DFT results

Compound  Symmetry  System  expt.  Method  Result
o-hafnium oxide  Pca2₁  ε_biax = +2% in the (100) plane  unstrained HfO2 (monoclinic, P21/c): thermal conductivity = 1.14 W/(m K)  DFT (r2SCAN)  frequency of the lowest Γ-point optical mode (negative values denote imaginary frequencies) 114.3 cm⁻¹; direction-averaged lattice contribution to the thermal conductivity at 300 K 8.551 W/mK; Tr(κ_L)/3 at 300 K with zero isotopic mass variance 8.569 W/mK
rhombohedral potassium niobate (KNbO₃)  R3̄  -  KNbO3 (perovskite, Amm2): static permittivity = 700 (298 K)  DFT (r2SCAN)  total (electronic + ionic) dielectric constant 11.6
tetragonal Fe₂PtPd  P4/mmm  ε_biax = +2.4% in the (001) plane, all other strains zero  -  DFT-LDA  magnetic moment 1.59 μB per atom
hexagonal Ru₅Cu  P6̄2m  -  -  hybrid DFT (HSE06)  elastic constant C33 607.6 GPa; elastic constant C44 111.4 GPa; Poisson's ratio from the Hill-averaged bulk and shear moduli 0.302; polycrystalline longitudinal sound velocity 6.553 km s⁻¹; v_t (polycrystal) 3.492 km s⁻¹; θ_D from elastic constants 494.1 K